Computed values

Within PBEsol, the (010) surface plane of La₂Mn₂CGe₂ (space group No. 12) (6.1 Å film) is found to have a DOS near EF (about ±0.2 eV) of 0.748 states/eV per atom, a spin polarization near EF of 1.26 % and a largest local magnetic moment (spin contribution) of 2.158 μ_B.
The (110) surface of NiCuAl2 (space group Fm-3m) (4.1 Å film) was studied in PBEsol (remark: doubtful), where its DOS near EF (about ±0.2 eV) equals 0.326 states/eV per atom.
The (110) surface plane of Mg-La-Cu-Zn compound MgLaCuZn (space group No. 216) (12.2 Å film) was studied in MS-PBEl, where its DOS near EF (about ±0.2 eV) equals 0.584 states/eV per atom.
A sheet of ScTeSe₄ (space group No. 12) (3 layers) was studied in mBEEF (remark: doubtful: the cells may differ in a second way, such as a distortion that only some of them made, so their differences needn't come from the stated change), where its DOS near EF (about ±0.2 eV) equals 0.281 states/eV per atom.